Simulation summary

| compound | system | theory | remark | result |
|---|---|---|---|---|
| amorphous Ga-Zn oxide (Ga:Zn = 1:2) | Ga atom (neighbours O at 1.82, 1.84 and 1.88 Å; nearest metal Zn at 3.02 Å; 1.88 Å from the defect) with the most spin in its sphere at an O vacancy holding one H (charge 0; as H on metal; the missing O was bonded to 1 Ga and 2 Zn; nearest metals Zn at 1.7 Å, Ga at 1.9 Å, Zn at 2.3 Å, Zn at 3.2 Å and Zn at 3.4 Å) | HSE06 on r²SCAN geometries | a learned potential made the glass; it may ionize in a larger cell; this form is never the stable one in HSE06 | net s spin on the atom (in its PAW sphere) 0.109 electrons; net p spin on the atom (in its PAW sphere) 0.115 electrons; net d spin on the atom (in its PAW sphere) 0.008 electrons |
| InGaZnO4 (amorphous, low density, 4.75 g/cm³) | Ga atom (neighbours O at 1.81, 1.86, 1.87 and 1.88 Å; nearest metal Zn at 3.00 Å; 4.55 Å from the defect) at an O vacancy (charge +1; the missing O was bonded to 2 In and 1 Zn; nearest metals In at 2.1 Å, Zn at 2.4 Å, Zn at 2.8 Å, Zn at 3.7 Å and Ga at 4.0 Å) | LAK on r²SCAN geometries | a learned potential made the glass; this form is never the stable one in HSE06 | net s spin on the atom (in its PAW sphere) 0.004 electrons; net p spin on the atom (in its PAW sphere) 0.006 electrons; net d spin on the atom (in its PAW sphere) 0.002 electrons |
| amorphous indium gallium zinc oxide with an atomic ratio of In:Ga:Zn = 5:1:3 | In atom (neighbours O at 2.07, 2.08, 2.20 and 2.23 Å; nearest metal Zn at 3.19 Å; 2.08 Å from the defect) with the most spin in its sphere at an O vacancy holding one H (charge 0; as H on metal; the missing O was bonded to 2 In and 2 Zn; nearest metals Zn at 2.0 Å, In at 2.1 Å, In at 2.1 Å, Zn at 3.2 Å and Zn at 3.5 Å) | LAK on r²SCAN geometries | a learned potential made the glass; it may ionize in a larger cell; this form is never the stable one in HSE06 | net s spin on the atom (in its PAW sphere) 0.116 electrons; net p spin on the atom (in its PAW sphere) 0.083 electrons; net d spin on the atom (in its PAW sphere) -0.001 electrons |
| amorphous indium-zinc oxide (1:2 In:Zn) | H atom (neighbours Zn at 1.65 Å (which has 4 O), In at 1.85 Å (4 O); nearest O at 2.57 and 2.69 Å) at an O vacancy with one H 2.4 Å away (charge 0; as H on metal; the missing O was bonded to 2 In and 1 Zn; the metals nearest to the vacant site are In at 1.8 Å, Zn at 1.8 Å, In at 2.4 Å, In at 3.1 Å and Zn at 3.7 Å) | LAK on r²SCAN geometries | a learned potential made the glass; this form is never the stable one in HSE06 | net s spin on the atom (in its PAW sphere) 0.005 electrons |
| amorphous indium gallium zinc oxide with an atomic ratio of In:Ga:Zn = 5:1:6 | In atom (neighbours O at 2.06, 2.06, 2.07 and 2.07 Å; nearest metal Zn at 3.03 Å; 2.27 Å from the defect) at an O vacancy (charge +1; the missing O was bonded to 2 In and 2 Zn; nearest metals Zn at 2.1 Å, In at 2.1 Å, Zn at 2.2 Å, In at 2.3 Å and Ga at 3.7 Å) | LAK on r²SCAN geometries | a learned potential made the glass; the structure isn't a minimum in HSE06; it may ionize in a larger cell; this form is never the stable one in HSE06 | net s spin on the atom (in its PAW sphere) 0.008 electrons; net p spin on the atom (in its PAW sphere) 0.001 electrons; net d spin on the atom (in its PAW sphere) 0.004 electrons |
| amorphous gallium-zinc oxide (2:1 Ga:Zn) | H atom (neighbours Ga at 1.63 Å (which has 4 O), Zn at 1.74 Å (3 O); nearest O at 2.62 and 2.67 Å) at an O vacancy holding one H (charge 0; as H on metal; the missing O was bonded to 2 Ga and 1 Zn; nearest metals Ga at 1.6 Å, Zn at 1.8 Å, Ga at 3.0 Å, Zn at 3.3 Å and Ga at 3.4 Å) | LAK on r²SCAN geometries | a learned potential made the glass; this form is never the stable one in HSE06 | net s spin on the atom (in its PAW sphere) 0.000 electrons |
| amorphous Ga-Zn oxide (Ga:Zn = 5:1) | Ga atom (neighbours O at 1.85, 1.85, 1.86 and 1.87 Å; nearest metal Ga at 3.06 Å; 4.67 Å from the defect) at an O vacancy with one H 2.3 Å away (charge 0; as H on metal; the missing O was bonded to 3 Ga; the metals nearest to the vacant site are Ga at 1.8 Å, Ga at 2.0 Å, Ga at 2.2 Å, Ga at 3.1 Å and Zn at 3.4 Å) | r2SCAN | a learned potential made the glass; this form is never the stable one in HSE06 | net s spin on the atom (in its PAW sphere) 0.003 electrons; net p spin on the atom (in its PAW sphere) 0.002 electrons; net d spin on the atom (in its PAW sphere) 0.001 electrons |
| amorphous In-Zn oxide (In:Zn = 1:1) | Zn atom (neighbours O at 1.88, 1.90 and 1.95 Å; nearest metal In at 3.02 Å; 4.5 Å from the defect) at an O vacancy holding one H (charge 0; as H on metal; the missing O was bonded to 3 In; nearest metals In at 2.0 Å, In at 2.3 Å, Zn at 2.8 Å, In at 2.8 Å and Zn at 3.2 Å) | LAK on r²SCAN geometries | a learned potential made the glass; it may ionize in a larger cell; this form is never the stable one in HSE06 | net s spin on the atom (in its PAW sphere) 0.007 electrons; net p spin on the atom (in its PAW sphere) 0.021 electrons; net d spin on the atom (in its PAW sphere) 0.016 electrons |
| amorphous indium-gallium oxide (1:2 In:Ga) | O atom (neighbours In at 2.06 Å (which has 6 O), In at 2.10 Å (5 O), In at 2.31 Å (6 O); 3.85 Å from the defect) at an O vacancy holding one H (charge 0; as H on metal; the missing O was bonded to 1 In and 2 Ga; nearest metals Ga at 1.8 Å, Ga at 1.9 Å, In at 2.5 Å, In at 3.3 Å and Ga at 3.4 Å) | LAK on r²SCAN geometries | a learned potential made the glass; this form is never the stable one in HSE06 | net s spin on the atom (in its PAW sphere) 0.005 electrons; net p spin on the atom (in its PAW sphere) 0.057 electrons |
| amorphous indium gallium zinc oxide with an atomic ratio of In:Ga:Zn = 1:3:6 | Ga atom (neighbours O at 1.81, 1.90 and 1.90 Å; nearest metal Ga at 2.93 Å; 2.23 Å from the defect) with the most spin in its sphere at an O vacancy holding one H (charge 0; as H on metal; the missing O was bonded to 1 Ga and 3 Zn; nearest metals Zn at 1.8 Å, Zn at 2.0 Å, Ga at 2.2 Å, Zn at 2.5 Å and Zn at 3.2 Å) | LAK on r²SCAN geometries | a learned potential made the glass; this form is never the stable one in HSE06 | net s spin on the atom (in its PAW sphere) 0.117 electrons; net p spin on the atom (in its PAW sphere) 0.095 electrons; net d spin on the atom (in its PAW sphere) 0.006 electrons |
| amorphous indium gallium zinc oxide with an atomic ratio of In:Ga:Zn = 4:1:1 | H atom (neighbours Zn at 1.75 Å (which has 4 O), Ga at 1.80 Å (4 O), In at 2.40 Å (4 O); nearest O at 2.52 and 2.55 Å) at an O vacancy with one H 3.5 Å away (charge 0; as H on metal; the missing O was bonded to 2 In, 1 Ga and 1 Zn; the metals nearest to the vacant site are Zn at 1.9 Å, In at 1.9 Å, Zn at 2.7 Å, In at 2.7 Å and In at 3.5 Å) | r2SCAN | a learned potential made the glass; it may ionize in a larger cell; this form is never the stable one in HSE06 | net s spin on the atom (in its PAW sphere) 0.010 electrons |
| amorphous indium-gallium oxide (2:1 In:Ga) | In atom (neighbours O at 2.07, 2.12, 2.15, 2.24 and 2.36 Å; nearest metal Ga at 2.97 Å; 2.45 Å from the defect) at an O vacancy holding one H (charge 0; as H on metal; the missing O was bonded to 2 In and 2 Ga; nearest metals In at 1.8 Å, Ga at 2.1 Å, In at 2.5 Å, Ga at 2.9 Å and In at 3.0 Å) | r2SCAN | a learned potential made the glass; it may ionize in a larger cell; this form is never the stable one in HSE06 | net s spin on the atom (in its PAW sphere) 0.037 electrons; net p spin on the atom (in its PAW sphere) 0.043 electrons; net d spin on the atom (in its PAW sphere) 0.013 electrons |
| amorphous indium-gallium oxide (1:5 In:Ga) | In atom (neighbours O at 2.09, 2.12, 2.12, 2.20, 2.22 and 2.62 Å; nearest metal Ga at 2.93 Å; 3.94 Å from the defect) at an O vacancy with one H 3.3 Å away (charge 0; as H on metal; the missing O was bonded to 3 Ga; the metals nearest to the vacant site are Ga at 1.4 Å, Ga at 1.8 Å, Ga at 2.2 Å, Ga at 3.2 Å and Ga at 3.6 Å) | HSE06 on r²SCAN geometries | a learned potential made the glass; this form is never the stable one in HSE06 | net s spin on the atom (in its PAW sphere) 0.001 electrons; net p spin on the atom (in its PAW sphere) 0.000 electrons; net d spin on the atom (in its PAW sphere) 0.000 electrons |
| amorphous Ga2O3 | O atom (neighbours Ga at 1.84 Å (which has 5 O), Ga at 1.90 Å (3 O), Ga at 2.04 Å (5 O); 3.22 Å from the defect) at an O vacancy holding one H (charge 0; as H on metal; the missing O was bonded to 3 Ga; nearest metals Ga at 1.9 Å, Ga at 2.1 Å, Ga at 2.3 Å, Ga at 3.1 Å and Ga at 3.1 Å) | r2SCAN | a learned potential made the glass; this form is never the stable one in HSE06 | net s spin on the atom (in its PAW sphere) 0.015 electrons; net p spin on the atom (in its PAW sphere) 0.064 electrons |
| amorphous gallium-zinc oxide (1:1 Ga:Zn) | Zn atom (neighbours O at 1.90, 1.95 and 2.04 Å; nearest metal Ga at 2.68 Å; 2.38 Å from the defect) at an O vacancy (charge +1; the missing O was bonded to 2 Ga and 1 Zn; nearest metals Ga at 1.6 Å, Ga at 2.0 Å, Zn at 2.4 Å, Zn at 3.1 Å and Zn at 3.2 Å) | r2SCAN | a learned potential made the glass; this form is never the stable one in HSE06 | net s spin on the atom (in its PAW sphere) 0.031 electrons; net p spin on the atom (in its PAW sphere) 0.052 electrons; net d spin on the atom (in its PAW sphere) 0.022 electrons |
| amorphous indium gallium zinc oxide with an atomic ratio of In:Ga:Zn = 4:2:3 | In atom (neighbours O at 2.07, 2.10, 2.17, 2.22 and 2.24 Å; nearest metal In at 3.26 Å; 4.4 Å from the defect) at an O vacancy holding one H (charge 0; as H on metal; the missing O was bonded to 3 In; nearest metals In at 2.0 Å, In at 2.0 Å, In at 2.3 Å, Zn at 2.8 Å and Zn at 3.0 Å) | r2SCAN | a learned potential made the glass; it may ionize in a larger cell; this form is never the stable one in HSE06 | net s spin on the atom (in its PAW sphere) 0.006 electrons; net p spin on the atom (in its PAW sphere) 0.000 electrons; net d spin on the atom (in its PAW sphere) 0.000 electrons |
| amorphous indium-zinc oxide (1:5 In:Zn) | Zn atom (neighbours O at 1.97, 1.97, 1.99 and 2.04 Å; nearest metal Zn at 2.93 Å; 4.66 Å from the defect) at an O vacancy with one H 2.1 Å away (charge 0; as H on metal; the missing O was bonded to 4 Zn; the metals nearest to the vacant site are Zn at 1.9 Å, Zn at 2.0 Å, Zn at 2.1 Å, Zn at 2.4 Å and Zn at 2.7 Å) | r2SCAN | a learned potential made the glass; it may ionize in a larger cell; this form is never the stable one in HSE06 | net s spin on the atom (in its PAW sphere) 0.004 electrons; net p spin on the atom (in its PAW sphere) 0.002 electrons; net d spin on the atom (in its PAW sphere) 0.000 electrons |
| amorphous gallium-zinc oxide (1:5 Ga:Zn) | H atom (neighbours Zn at 1.59 Å (which has 3 O), Zn at 1.88 Å (4 O); nearest O at 2.56 and 2.62 Å) at an O vacancy holding one H (charge 0; as H on metal; the missing O was bonded to 4 Zn; nearest metals Zn at 1.9 Å, Zn at 1.9 Å, Zn at 2.2 Å, Zn at 2.7 Å and Zn at 2.9 Å) | r2SCAN | a learned potential made the glass; it may ionize in a larger cell; this form is never the stable one in HSE06 | net s spin on the atom (in its PAW sphere) 0.015 electrons |
| amorphous In-Ga-Zn oxide (In:Ga:Zn = 2:1:2) | O atom (neighbours In at 2.08 Å (which has 4 O), Ga at 2.10 Å (4 O), Ga at 2.15 Å (5 O), In at 2.24 Å (6 O); 2.33 Å from the defect) at an O vacancy with one H 3.6 Å away (charge 0; as H on metal; the missing O was bonded to 1 In, 1 Ga and 1 Zn; the metals nearest to the vacant site are In at 1.9 Å, In at 2.0 Å, In at 2.1 Å, In at 3.3 Å and In at 3.8 Å) | r2SCAN | a learned potential made the glass; this form is never the stable one in HSE06 | net s spin on the atom (in its PAW sphere) 0.003 electrons; net p spin on the atom (in its PAW sphere) 0.064 electrons |